Within r²SCAN, ZnSi₂Se (R3m, No. 160) (temperature: 300, grain: 20) is found to have a lattice thermal conductivity in its best direction at 300 K by the Boltzmann equation in r2SCAN of 24.97 W/(m K), a mean lattice thermal conductivity with one isotope of each element at 300 K by the Boltzmann equation in r2SCAN of 24.06 W/(m K), a share of the heat-carrying phonons' scattering that is by four-phonon collisions at 300 K by the Boltzmann equation in r2SCAN of 11.5 %, a free path beyond which half of the heat is carried at 300 K by the Boltzmann equation in r2SCAN of 78.3 nm, a lattice thermal conductivity along a at 300 K by the Boltzmann equation in r2SCAN of 24.97 W/(m K) and a lattice thermal conductivity along b at 300 K by the Boltzmann equation in r2SCAN of 24.97 W/(m K).
Within r²SCAN, ZnPt₃O₇ (Pnma, No. 62) is found to have a density of 9.23 g/cm³ and a cohesive energy of 4.25 eV/atom.
Lu₃SnSe₂ (Immm, No. 71) (spin-orbit: if heavy) was studied in the bands' velocities (r2SCAN, with PBEsol's spin-orbit correction), where its plasma energy in r2SCAN, with any correction for spin-orbit coupling equals 4.02 eV.
SnGeSe2 (Cm) (temperature: 900, bands: hse06, carriers: holes, doping: 19) was studied in strained cells' levels (r2SCAN, without spin-orbit coupling), where its holes' deformation potential equals 3.4 eV.
Within PBEsol, with independent particles, Hf₄Pd₃Se (Im3̄m, No. 229) (gap: HSE06, wavelength: 248, period: 100, width: 30, height: 150) is found to have a film's refractive index n at 248 nm of 2.35 and a film's extinction coefficient k at 248 nm of 2.61.
Cd₄Mn₅SbTe₈(332) (I4̄m2, No. 119) was studied in r2SCAN+rVV10, where its work function equals 5.33 eV.
Sc2Si4O11 (C2221) was studied in HSE06, where its computed band gap equals 6.53 eV.
Within strained cells' stresses (r2SCAN+rVV10), cinnabar-type mercuric telluride (temperature: 300, bands: hse06, carriers: holes, doping: 19) is found to have a longitudinal modulus, as AMSET was given it of 44 GPa.
Within a model fitted to full electron-phonon transport (PBEsol, on bands fitted to HSE06's, with spin-orbit coupling), TlAgI₂ (I4/mcm, No. 140) (carriers: electrons) is found to have a best power factor with electrons, as a mean over directions, by a model fitted to full matrix elements of 3.5 μW/(cm K²).
Within r²SCAN, CsHgSbTe₃ (P2₁/c, No. 14) is found to have a bulk modulus of 13 GPa.
Sc7ZrO4 (P1) was studied in r²SCAN, where its bulk modulus equals 116 GPa.
Within r²SCAN, LiBa₂Sr₂CeCd₄As₇ (R3m, No. 160) is found to have a volume of 27.2 Å³/atom.
ScTiRu2 (Fm-3m) was studied in PBEsol, where its density equals 8.21 g/cm³, its energy above competing phases equals 22 meV/atom and its states at Fermi level equals 0.51 per eV per atom.
Within r²SCAN, CaTiO3 (Pca21) is found to have a density of 4.01 g/cm³, an energy above competing phases of 8 meV/atom and a cohesive energy of 6.49 eV/atom. When CaTiO3 (orthorhombic perovskite, Pnma) is measured, the density is 4.03 g/cm³ (from X-ray cell).
lanthanum scandium gallium garnet (La₃Sc₂Ga₃O₁₂) (Ia3̄d, No. 230) was studied in r2SCANh, where its electronic permittivity equals 3.84, its lowest optical vibration at Γ equals 84 cm⁻¹ and its highest vibration at Γ, with the longitudinal shift equals 714 cm⁻¹.
Within r2SCAN+rVV10, TlBi2Te3 (P-3m1) is found to have a density of 8.19 g/cm³, an energy above competing phases of 84 meV/atom, a cohesive energy of 2.72 eV/atom and a states at Fermi level of 0.50 per eV per atom.
The (100) surface of La3RuN5 (P4/ncc) was studied in r2SCAN+rVV10, where its surface energy equals 1.28 J/m2.
Within r²SCAN, Ta₃Ru (P4/mmm, No. 123) is found to have a net magnetic moment of 0.00 μB/atom.
Within r²SCAN, NbMo2TcGa3Al17 (P312) is found to have a density of 4.77 g/cm³, an energy above competing phases of 50 meV/atom, a cohesive energy of 4.14 eV/atom and a states at Fermi level of 0.17 per eV per atom.
LuHf₃NiRh₃Bi₄(112̄0) (R3m, No. 160) (no spin) was studied in r2SCAN+rVV10, where its work function equals 4.19 eV.
The (001) surface of Ho4Sb3 (I4/mmm) (another cut) was studied in PBEsol, where its surface energy equals 0.80 J/m2.
Within r²SCAN, MoTc4BeSi2 (I4/mcm) is found to have a formation energy of -0.36 eV/atom.
CaMn(CO₃)₂ (P3̄, No. 147) was studied in HSE06, on the structure from r2SCAN+U, where its electronic permittivity equals 2.63.
Within Boltzmann equation in PET-MAD, on a structure that the potential relaxed and DFT didn't, LiAgSiP₂ (I2₁2₁2₁, No. 24) (temperature: 300) is found to have a share of the lattice thermal conductivity that is tunnelling between modes at 300 K by the Boltzmann equation in a learned potential of 12.00 %, a share of the heat-carrying phonons' scattering that is by four-phonon collisions at 300 K by the Boltzmann equation in a learned potential of 16.0 %, a free path beyond which half of the heat is carried at 300 K by the Boltzmann equation in a learned potential of 29.9 nm, a lattice thermal conductivity along a at 300 K by the Boltzmann equation in a learned potential of 2.33 W/(m K), a lattice thermal conductivity along b at 300 K by the Boltzmann equation in a learned potential of 1.66 W/(m K) and a lattice thermal conductivity along c at 300 K by the Boltzmann equation in a learned potential of 1.79 W/(m K).